Task: estimate the HSE result for Nb substituting for Pt (4-fold site) in Pt2Si [P31m] (1 in 18) (remark: doubtful: a reported test of magnetic order or of stability may not show what is said of it).
Answer: substitutional energy 1.91 eV

Task: estimate the rev-vdW-DF2 result for rhombohedral Hg1 Pb2 Sr4(0001) [R-3m, rhombohedral] (9.2 Å film).
Answer: calculated minimum direct energy gap 0.543 eV